We ran r²SCAN on a periodically ordered alloy containing 1 Mn_In per 8 In lattice sites in indium(III) phosphide (#216) (charge-neutral In₇MnP₈ cell with F4̄3m symmetry, under [111] uniaxial tensile stress, remaining stresses zero) and found that its interatomic distance of the most elongated Mn-P neighbor pair at 0% strain in tension is 2.430 Å, its interatomic distance of the most elongated Mn-P neighbor pair at 1% strain in tension is 2.442 Å, its interatomic distance of the most elongated Mn-P neighbor pair at 2.5% strain in tension is 2.459 Å, its interatomic distance of the most elongated Mn-P neighbor pair at 5% strain in tension is 2.492 Å, its interatomic distance of the most elongated Mn-P neighbor pair at 7.5% strain in tension is 2.533 Å and its interatomic distance of the most elongated Mn-P neighbor pair at 10% strain in tension is 2.587 Å.